{"compound": "In2AgAu5O4", "space_group": "Pm", "method": "GGA-PBE", "remark": "doubtful: the cell and its end members may not have kept one structure", "energy of mixing ΔE_mix (reference states: InAu3O2 and InAg3O2, both in space group Pmma) [meV atom⁻¹]": -6.236}